DFT results

Compound & Symmetry & Case & Theory & Calculated band gap [eV] \\
\hline
Ge$_2$Sn (001) surface & #141 & d$_{slab}$ = 13.5 Å, hydrogen termination & r2SCAN+D3(BJ)+SOC & 0.4 \\